Calculated properties

indium phosphide (InP) (R3̄m), 12 GPa | PBEsol+D3 (remark: doubtful: the gap is so narrow that the bands may be inverted) | hole effective mass (harmonic mean over directions): 0.223 m₀ [experimental value: InP (F-43m) at ambient pressure: hole mass 0.4 m_e (averaged)]
Zr4S5Se3 (Pm) | GFN1-xTB (tight binding) (remark: doubtful: it relaxed to a cell whose proportions differ from the given one's by over 8%) | hole effective mass (harmonic mean over directions): 0.736 m₀
Bi₂Ga₂Al₂S₉ (Pbam) | DFT-PBE | hole effective mass (harmonic mean over directions): 1.940 m₀
ZrSi2N4 (Pm), -2.4% uniaxial strain along [010] | DFT (r2SCAN) (remark: doubtful) | hole effective mass (harmonic mean over directions): 1.390 m₀
Ca2ZrSnO6 (Amm2) | DFT-PBEsol (remark: doubtful) | hole effective mass (harmonic mean over directions): 1.633 m₀
PbCdS2 (P3m1), at 3 GPa | GLLB-SC | hole effective mass (harmonic mean over directions): 0.703 m₀
ThGeO4 (I41/a), +1.5% biaxial strain in the (001) plane | DFT (r2SCAN) (remark: doubtful) | hole effective mass (harmonic mean over directions): 1.740 m₀
CdZnS₂ (R3m), uniaxially strained by -2.4% along [0001] | DFT-PBE | hole effective mass (harmonic mean over directions): 0.345 m₀
Y₂In₃BP₆ (Cm) | DFT-PBE | hole effective mass (harmonic mean over directions): 0.367 m₀
InNbO4 (C2/m) | DFT-PBEsol | hole effective mass (harmonic mean over directions): 2.699 m₀
indium monosulfide (InS), 2D sheet, uniaxial strain εxx = -1.2%, x ∥ shortest lattice vector | PBE+D3(BJ)+SOC (remark: doubtful) | hole effective mass (harmonic mean over directions): 4.092 m₀
ScBN2 (P3m1) | DFT (r2SCAN) | hole effective mass (harmonic mean over directions): 1.126 m₀
Mg₂CdCaSe₄ (Cm) | PW91 (remark: doubtful) | hole effective mass (harmonic mean over directions): 1.537 m₀
Si₂SSe₃ (C2) | DFT-PBEsol | hole effective mass (harmonic mean over directions): 0.913 m₀
SiGe (I4̄m2) | RPBE | hole effective mass (harmonic mean over directions): 0.126 m₀
CdZnTe₂ (P4̄m2), ε_biax = -3% in the (001) plane | DFT-PBE | hole effective mass (harmonic mean over directions): 0.151 m₀ | strain energy Es: 9.787 meV atom⁻¹ | mean in-plane stress (negative in compression): -1.572 GPa